Calculated properties

Crystal, Symmetry, Case, Theory, Energy of formation [eV]
ScIr2In, "Fm-3m, #225", "Sc_In^{0} defect, 32-atom supercell, referenced to the pure elements", r2SCAN+SOC, -1.6
Au2AgZn, "P4/mmm, #123", "Ag_Au^{0} defect, 32-atom supercell, referenced to the pure elements", DFT (PBEsol), 0.2
Ta3Cr8Ga, "P3m1, #156", "V_Cr^{0} defect (site 1 of 4), 36-atom supercell, referenced to the pure elements", DFT (r2SCAN), 2.9
SrGaBi, "Pnma, #62", "Ga_Bi^{0} defect, 24-atom supercell, referenced to the pure elements", DFT (PBEsol), 1.1